Calculated properties

formula & space group & theory & density [g/cm³] & mean distance to the nearest neighbour [Å] & mean distance from Ge to its 12 nearest neighbours [Å] & mean distance from Sn to its 12 nearest neighbours [Å] \\
\hline
SnAu$_{10}$Ge & P$\bar{1}$ & PBEsol & 17.03 & 2.868 & 2.908 & 2.933 \\